At the DFT-r2SCAN level, the (111) surface of Ti3W (Fm-3m) (ending in Ti over Ti and W) shows a work function of 3.52 eV.

According to DFT-HSE06, the (101̄1) face of CaF₆MgMn (P3̄1c) (terminated by F (out of MgF), with F, Mn and MgF beneath, from the bulk band edges) has an ionization potential of 7.68 eV.